With optB88-vdW//rev-vdW-DF2, we obtain for the elementary step RuCl2(CO)3(ads) + Al(ads) → RuCl(CO)3(ads) + AlCl(ads) on Al-terminated RuAl(100) at a precoverage of 14.9 Al nm⁻² (1.61 nm² cell) (remark: the same calculation in rev-vdW-DF2 missed its lab check on clean surfaces' barriers; the surface itself rearranges; it may split as it lands; the layer is metastable; no saddle was found on the path) an energy of the proposed path's top above the separately adsorbed reactants of 0.24 eV. With optB88-vdW//rev-vdW-DF2, we obtain for the reaction HfCp2Cl2* + H* → HfCp2Cl* + HCl* on Si-terminated HfSi(210) (axes b < c < a) (remark: the same calculation in rev-vdW-DF2 missed its lab check; freeing the products takes more than this barrier; no saddle, and the path may rise further; a reactant or product has no intact minimum) an energy of the proposed path's top above the separately adsorbed reactants of 1.68 eV. With rev-vdW-DF2, we obtain for the reaction H2O* + Cl* → HCl* + OH* on Al-terminated NiAl(100) (remark: this method missed its lab check; freeing the products takes more than this barrier; a lower minimum lies just before the saddle; no saddle, and the path may rise further; a reactant or product has no intact minimum) an energy of the proposed path's top above the separately adsorbed reactants of 0.80 eV. With rev-vdW-DF2, we obtain for the reaction RhCl(CO)2* + Al* → Rh(CO)2* + AlCl* on Al/Rh-terminated RhAl(110) precovered with 15.8 Al per nm² (1.01 nm² cell) (remark: this method missed its lab check on clean surfaces' barriers; the surface itself rearranges; a bond is so stretched that an adsorbate may be little more than its pieces; an adsorbed state may be short-lived; it may split as it lands; no saddle, as the path falls straight to the products; the top lies below the separated reactants or products) an energy of the proposed path's top above the separately adsorbed reactants of -0.39 eV.